First-principles data

Formula; Symmetry; Case; Functional; Remark; Result
YGe2TaO8; I-4m2, #119; substitutional Zr on the Y site, 1 in 4; DFT (PBEsol); doubtful; "M_tot per cell 0.337 μ_B; maximum local spin moment 0.061 μ_B"
kyanite (Al2SiO5); P-1, #2; substitutional Fe on the Si site (site 2 of 2), 1 in 4; rSCAN; -; "M_tot per cell 4 μ_B; maximum local spin moment 3.280 μ_B"
K2Ca2SbBi; P4mm; Te substituting for Bi, 1 in 4; optB88-vdW; doubtful: the moment doesn't fit the electron count, so bands are partly filled on this k-mesh; "M_tot per cell 0.667 μ_B; maximum local spin moment 0.062 μ_B"
KMnCO3F; P-6c2; Cr substituting for Mn, 1 in 6; r²SCAN+rVV10; not the ground state; "M_tot per cell 29 μ_B; maximum local spin moment 4.347 μ_B"
ordered WS1.5Te0.5; -; substitutional Bi on the W site (next to 5 S and 1 Te) in a sheet, 1 in 12; r²SCAN+D3(BJ); -; "M_tot per cell 1 μ_B; maximum local spin moment 0.241 μ_B"
SiO2; Ibam, #72; substitutional Ir on the Si site (site 1 of 2), 1 in 12; DFT (LDA); -; "M_tot per cell 1 μ_B; maximum local spin moment 0.593 μ_B"
Cd7ZnSe5Te3; Pm; As substituting for Se (site 2 of 5), 1 in 10; DFT (r2SCAN); doubtful; "M_tot per cell 0.336 μ_B; maximum local spin moment 0.121 μ_B"
M-type GdTaO4; C2/c; N substituting for O (3-fold site), 1 in 16; vdW-DF2; -; "M_tot per cell 29 μ_B; maximum local spin moment 6.761 μ_B"
TlMnAlF6; P312, #149; neutral He interstitial defect, 27-atom cell; DFT (r2SCAN); -; "M_tot per cell 15 μ_B; maximum local spin moment 4.435 μ_B"
chalcopyrite ZnGeP2; I-42d, #122; substitutional Cr on the Zn site, 1 in 8; DFT (r2SCAN); -; "M_tot per cell 4.003 μ_B; maximum local spin moment 3.525 μ_B"
ferroelectric RbH2PO4; Fdd2; neutral H vacancy, 32-atom cell; PBEsol+SOC; -; "M_tot per cell 1 μ_B; maximum local spin moment 0.413 μ_B; largest single-atom μ_orb (magnitude) 0.003 μ_B"
Sc7NiBr12; R-3; neutral Sc vacancy (next to 6 Br), 40-atom cell; DFT (r2SCAN); -; "M_tot per cell 1 μ_B; maximum local spin moment 0.048 μ_B"
MgNiO3; R-3, #148; neutral antisite Mg on the Ni sublattice, 40-atom cell; DFT (PBEsol); -; "M_tot per cell 2 μ_B; maximum local spin moment 0.204 μ_B"
Na2CoSnO4; P2/m; F substituting for O (3-fold site), 1 in 16; DFT (PBEsol); -; "M_tot per cell 11.06 μ_B; maximum local spin moment 2.424 μ_B"
YMnAlS4; Imma, #74; substitutional Ge on the Al site, 1 in 4; EV93; "not the ground state; doubtful: the moment doesn't fit the electron count, so bands are partly filled on this k-mesh"; "M_tot per cell 19.27 μ_B; maximum local spin moment 4.342 μ_B"
Rb2Pt3S4; Fmmm, #69; substitutional Bi on the S site, 1 in 16; DFT (PBEsol); doubtful: the moment doesn't fit the electron count, so bands are partly filled on this k-mesh; "M_tot per cell 0.503 μ_B; maximum local spin moment 0.079 μ_B"
K3H2GeNO3; P-1, #2; neutral H-site vacancy (site 2 of 2), 40-atom cell; DFT (r2SCAN); -; "M_tot per cell 1 μ_B; maximum local spin moment 0.288 μ_B"
K2H2VOF5; C2/c, #15; neutral O-site vacancy, 44-atom cell; r²SCAN+D3(BJ); -; "M_tot per cell 8 μ_B; maximum local spin moment 1.619 μ_B"
chalcostibite CuSbS2; Pnma; V substituting for Sb, 1 in 8; DFT (r2SCAN); -; "M_tot per cell 2 μ_B; maximum local spin moment 1.952 μ_B"
Sr7H12Cl2; P-6; Na substituting for Sr (3-fold site), 1 in 14; mBJ; -; "M_tot per cell 1 μ_B; maximum local spin moment 0.041 μ_B"
RaB2SnO6; R-3; P substituting for O, 1 in 18; r²SCAN+D3(BJ); -; "M_tot per cell 1 μ_B; maximum local spin moment 0.317 μ_B"
Cs2Li2TiO4; P-1, #2; neutral Li-site vacancy (4-fold site), 36-atom cell; DFT (PBEsol); -; "M_tot per cell 1 μ_B; maximum local spin moment 0.142 μ_B"
kagome-staircase Ni3V2O8; -; substitutional Au on the Ni site (site 2 of 2), 1 in 6; AK13; -; "M_tot per cell 11 μ_B; maximum local spin moment 1.633 μ_B"
GaS; R-3m, #166; substitutional vanadium on the Ga site, 1 in 14; r²SCAN+D3(BJ); -; "M_tot per cell 2 μ_B; maximum local spin moment 1.790 μ_B"